DFT results

## Al₃CuSb₂Te₂ [P-4m2]
r2SCAN meta-GGA results
remark: doubtful
mean electron effective mass: 0.21 electron masses

## Cs3KSe2 [P-4m2]
r2SCAN-L results
mean electron effective mass: 0.35 electron masses

## Sn₂PbS₂Se [Cmc2₁]
DFT (PBEsol) results
mean electron effective mass: 0.21 electron masses

## Be₃CdS₂Te₂ [Pm]
LMBJ results
mean electron effective mass: 0.30 electron masses

## BeMg₃STe₃ [R3m]
HSE06 hybrid DFT results
mean electron effective mass: 0.26 electron masses

## ZnSc₂O₄ [R3m]
r2SCAN-L results
mean electron effective mass: 0.83 electron masses

## Zn₄Cd₂Se₄STe [P1]
r2SCAN meta-GGA results
mean electron effective mass: 0.13 electron masses

## GaKO₂ [P6₃/mmc]
DFT (PBEsol) results
mean electron effective mass: 0.32 electron masses

## Al₂ScIn₃Sb₆ [Pmm2]
DFT (PBEsol) results
mean electron effective mass: 0.37 electron masses

## Sc₃CuP₂Te₂ [P-4m2]
HISS results
mean electron effective mass: 1.17 electron masses

## Zr2N2O [I4/mmm]
MS1 results
remark: doubtful
mean electron effective mass: 0.36 electron masses

## In₂AlYN₄ [P-42m]
DFT (PBEsol) results
mean electron effective mass: 0.18 electron masses

## ThLi₂GeSe₂S₂ [P2/m]
r2SCAN meta-GGA results
mean electron effective mass: 0.70 electron masses

## VRhBa₂O₆ [Fm-3m]
TASK results
remark: doubtful
mean electron effective mass: 0.30 electron masses

## BaSr4N2Te2 [C2/m]
HSE06 hybrid DFT results
mean electron effective mass: 0.24 electron masses

## VGaO₄ [Fd-3m]
AM05 results
remark: doubtful
mean electron effective mass: 1.84 electron masses